r2SCAN+U predicts that Fe2BrF5 in Imm2 has a largest atomic moment of 4.01 μB, a magnetisation of 0.00 T and a lead of parallel spins over the best other order of -134 meV per magnetic atom.